DFT results

1. CuBi (space group Pmma), sheet, 1 layer: LDA density of electronic states g(E) within roughly 0.2 eV on either side of the Fermi level 0.286 states/eV per atom
2. Hf2S3Se (space group Pm), sheet, 3 layers: r2SCAN+D3(BJ) ionization potential (IP) 6.3 eV
3. monoclinic GeC (space group P2/m, no. 10), ultrathin sheet, 2-layer slab: HSE06+D3(BJ) theoretical min. direct gap 1.417 eV
4. NbSe2 (space group P63/mmc), Si substituting for Se (site 2 of 2), 1 in 32: LDA (remark: doubtful: it includes the strain energy of another functional's geometry) ΔE_sub 2.6 eV
5. monoclinic W2AgErO8 (space group C2/m, no. 12), V_O[0] (site 1 of 5), 24-atom supercell, elemental reference states: PBEsol formation energy E_f 4.0 eV
6. orthorhombic Ru6Nb5Ta(010) surface (space group Immm, no. 71), t_film = 10.3 Å: r2SCAN theoretical band-gap energy 0.0 eV
7. orthorhombic HfPTe (space group Immm, no. 71): PBEsol (remark: without LO-TO splitting) highest Γ-point phonon frequency 411 1/cm
8. monoclinic SnY (space group P21/m, no. 11): HSE06 theoretical band-gap energy 0.0 eV
9. Cs2RuCl6 (space group Fm-3m): PBEsol maximum local spin moment 1.305 Bohr magnetons
10. rhombohedral Bi3Pd3Sb (space group R-3, no. 148), Pb_Bi, on 1 of 12 sublattice sites: r2SCAN (remark: doubtful: it includes the strain energy of another functional's geometry) ΔE_sub -0.1 eV
11. Zr3O2, slab cut parallel to the (10-11) plane, ~12 Å thick, outermost Zr replaced by Ti: PBEsol work function Φ 3.1 eV
12. monoclinic Cu5PtCo (space group Cm, no. 8): BLYP net spin moment 0.2 Bohr magnetons per atom
13. hexagonal SnAt2 (space group P63mc, no. 186), ultrathin sheet, 2-layer slab: r2SCAN+rVV10 cleaving energy 0.2 J m-2
14. CaCu2O3 (space group Pmmn), Bi substituting for Cu, 1 in 16: SevenNet-0 (machine-learned potential) ΔE_sub -0.4 eV
15. barite (BaSO4), (001) surface plane, t_film = 7.1 Å: vdW-DF3-opt2 (remark: doubtful: it includes the strain energy of another functional's geometry) surface energy σ 0.5 J m-2
16. rhombohedral ordered Ga0.25Al0.75As (space group R3m, no. 160): MN15 theoretical max. energy gap near EF 3.118 eV, theoretical HOMO-LUMO gap 3.118 eV; vs measured: Ga0.25Al0.75As (alloy, F-43m): band gap 2.0 eV (300 K, indirect, Schottky barrier photoresponse)
17. hexagonal SnY2C (space group P63/mmc, no. 194): r2SCAN+SOC V/N 22 Å³ per atom
18. PbSnSe2 (space group P4/nmm), (100) surface, 6.5 Å film: PBEsol theoretical min. direct gap 0.744 eV
19. GaSF, ultrathin sheet: PBEsol theoretical max. energy gap near EF 3.408 eV, theoretical HOMO-LUMO gap 3.408 eV
20. tetragonal GaNi4La2Si3 (space group P-4m2, no. 115), V_Ni[0] (site 3 of 3), 30-atom supercell, elemental reference states: HSE06 (remark: doubtful: it includes the strain energy of another functional's geometry) formation energy E_f 1.4 eV
21. Hf2Au8Zn (space group Immm), (001) surface, 6.3 Å film: SevenNet-0 (machine-learned potential) surface energy σ 1.2 J m-2
22. cubic Mg2Ca6O(111) surface (space group Fm-3m, no. 225), t_film = 5.8 Å: r2SCAN theoretical band-gap energy 0.0 eV
23. monoclinic Cu3Ni3Co11Fe (space group Cm, no. 8), short dopant–dopant distance: PET-OMat-S (machine-learned potential) pair binding energy (negative = bound) 0.063 eV
24. monoclinic AlSc6N7(100) surface (space group C2/m, no. 12), t_film = 9.8 Å: mBEEF electron affinity χ 2.6 eV